Calculated properties

Calculations on an O vacancy with added 2 Cl near the interface of amorphous SiO2 on amorphous InGaZnO4 (1.3 Å into the amorphous InGaZnO4 from interface 1) with HISS (remark: one site in one model; a metastable level in HSE06; the glass itself may hold the carrier; includes a wider rearrangement of the stack; its depth differs with its charge; the same calculation in HSE06 missed its lab check) yield a thermodynamic charge-state transition energy (+2/+1) measured from the valence band top of amorphous InGaZnO4 of 2.78 eV.